amorphous Al2O3 with 7.2×10¹⁴ F atoms/cm², ligand transfer F* + Al(C2H5)3 → C2H5* + AlF(C2H5)2, which hands C2H5 to a top Al atom (originally bonded to 2 O and 2 F), simulation cell with a 1.11 nm² cross-section parallel to the surface by HSE06-D3(BJ)//r2SCAN+rVV10 (remark: r2SCAN+rVV10 missed its lab check on barriers; a higher saddle may lie on the way; a more strongly bound state lies off this path; one patch of a glass that a learned potential made; the surface is metastable, as it has a lower form) -> overall barrier (largest rise from any state to a later one, desorption included) 1.54 eV
β-ZrF4(100) with one extra ZrF4 unit, ligand transfer F* + SiCl4 → Cl* + SiFCl3, which hands Cl to the added Zr atom (originally bonded to 6 F; already with 2 Cl in place of as many F), simulation cell with a 1.54 nm² cross-section parallel to the surface by r2SCAN+rVV10 (remark: this method missed its lab check on barriers; the product has a lower form) -> overall barrier (largest rise from any state to a later one, desorption included) 1.03 eV
Si0.5Ge0.5(100)-2×1 capped with one F per dimer atom, etch step (*Ge)GeF3 + H(g) → *Ge• + GeHF3(g) (H• breaking the last Ge-Ge back bond; once the site has reacted with 2 F2), simulation cell with a 1.22 nm² cross-section parallel to the surface by RPBE//r2SCAN+rVV10 (remark: r2SCAN+rVV10 missed its lab check on barriers; its electronic state is in doubt; no saddle was found; one random arrangement of the alloy; semilocal DFT tends to lower or remove radicals' barriers) -> overall barrier (largest rise from any state to a later one, desorption included) 0.00 eV
CuCl(110), ligand transfer Cl* + Sn(acac)2 → acac* + SnCl(acac), which hands acac to a top Cu atom (originally bonded to 3 Cl), simulation cell with a 1.60 nm² cross-section parallel to the surface by RPBE//r2SCAN+rVV10 (remark: r2SCAN+rVV10 missed its lab check on barriers; a higher saddle may lie on the way; a lower path may exist; the product has a lower form; the saddle may be that of another motion; the whole slab distorted, so it may not be the real surface) -> overall barrier (largest rise from any state to a later one, desorption included) 1.58 eV
P out-diffusion at the Si-terminated hex-MoSi2(10-11) surface, 1.4 P atoms/nm², from the most stable subsurface site within 2.15 Å of the surface to the most stable surface site by r2SCAN+rVV10 on rescaled rev-vdW-DF2 geometries (remark: not checked against measurements; a host atom moved far off its site; metastable, as a structure with a displaced host atom lies over 1 eV lower; the saddle leads to a state with a displaced host atom) -> overall barrier (without zero-point energy) 0.77 eV
inward hopping of S at the Ru (0001) facet, 1.7 sulfur atoms per square nanometre, from its most stable site on the surface to its most stable site 2.15 to 4.3 Å down by r2SCAN+rVV10 on rescaled rev-vdW-DF2 geometries (remark: not checked against measurements; the saddle leads to a state with a displaced host atom) -> overall barrier (without zero-point energy) 7.08 eV
inward C diffusion at Al-terminated θ-CuAl2(001), 1.4 C/nm², most stable site at depth ≤ 2.15 Å → most stable site at 2.15–5 Å depth by BEEF-vdW on rescaled rev-vdW-DF2 geometries (remark: not checked against measurements) -> overall barrier (without zero-point energy) 0.45 eV
hydroxylated wurtzite ZnO(0001), with 5.6 bridging OH per nm², reaction O-H* + SnBr4 → O-SnBr3* + HBr (first ligand exchange), 1.08 nm² cell by ωB97M-V//r2SCAN+rVV10 (remark: r2SCAN+rVV10 missed its lab check on barriers; a higher saddle may lie on the way; the path ends above the lowest product, and the step's own rise may be far lower; the polar slab has an unscreened field; the saddle covers only a later part of the step; the saddle may be that of another motion) -> overall barrier (largest rise from any state to a later one, desorption included) 2.74 eV
NiCl2(10-14), ligand transfer Cl* + Ga(CH3)3 → CH3* + GaCl(CH3)2, which hands CH3 to a top Ni atom (originally bonded to 5 Cl), simulation cell with a 1.44 nm² cross-section parallel to the surface by HSE06-D3(BJ)//r2SCAN+rVV10 (remark: r2SCAN+rVV10 missed its lab check on barriers; a higher saddle may lie on the way; a lower path may exist; its electronic state is in doubt; the product has a lower form; the saddle may be that of another motion) -> overall barrier (largest rise from any state to a later one, desorption included) 2.24 eV
inward hopping of C at the W (100) facet, 1.2 C/nm², most stable surface site → most stable subsurface site within the top 2.15 Å by r2SCAN+rVV10 on rescaled rev-vdW-DF2 geometries (remark: the same calculation in rev-vdW-DF2 missed its lab check) -> overall barrier (without zero-point energy) 2.78 eV
inward nitrogen diffusion at WSi2(112) (tetragonal phase, Si-terminated), 9.7 at./nm² of adsorbed N (8 per simulation cell), weakest-bound atom migrating from the shallower (≤ 2.15 Å) to the deeper (2.15–4.3 Å) subsurface region, most stable site in each, others as surface spectators by rev-vdW-DF2 (remark: not checked against measurements; the layer reconstructs the surface, and other reconstructions may be lower) -> overall barrier (without zero-point energy) 3.03 eV, zero-point correction to the barrier -0.02 eV, rate prefactor (300 °C) 7.7e+12 s⁻¹
near-surface outward diffusion of atomic H in the Sc-terminated ScSi(010) slab, lattice axes ordered c < a < b, the least strongly bound of 10.3 H/nm² adsorbed atoms (6 per cell), the others staying on the surface, from its preferred site 2.15 to 4.3 Å below the surface up to its preferred site in the top 2.15 Å by r2SCAN+rVV10 on rescaled rev-vdW-DF2 geometries (remark: not checked against measurements) -> overall barrier (without zero-point energy) 0.91 eV